Calculated properties

Task: estimate the r2SCAN with semicore states result for a Zn atom (bonded to 6 O at 1.99 to 2.27 Å) in non-crystalline InGaZnO$_4$ (defect-free quenched configuration #2) (remark: such values missed their lab check; a learned potential made the glass; the sign means little, as η is near 1).
Answer: ⁶⁷Zn quadrupole coupling C_Q (eQV_zz/h) 3.0 MHz